Calculations on a surface Ru atom (bonded to H and 9 Ru; level with the adsorbate-free surface's top heavy atom; one of 2 alike) beside reacted BuSH (split into C4H9S (on Ru) and H (on Ru)) on bare (0001)-oriented ruthenium surface (surface coverage 0.99 nm⁻²) with PBEsol ΔSCF on r2SCAN+rVV10 geometries (remark: its lab check passed, but had no case like this; other products may be lower) yield a Ru 3d5/2 core-level binding energy relative to E_F (calibrated against one experimental peak) of 279.68 eV and a XPS chemical shift of Ru 3d5/2 from the substrate component of -0.31 eV.
Calculations on a surface Ru atom (bonded to H, 6 Al and 4 Ru, and to C of the adsorbate; 0.1 Å above the adsorbate-free surface's top heavy atom) beside intact adsorbed pyridine on pristine RuAl(110) (surface coverage 1.00 nm⁻²) with r2SCAN ΔSCF on r2SCAN+rVV10 geometries (remark: its lab check passed, but had no case like this; its calibration, in a metal, may not carry over) yield a Ru 3d5/2 core-level binding energy relative to E_F (calibrated against one experimental peak) of 278.78 eV.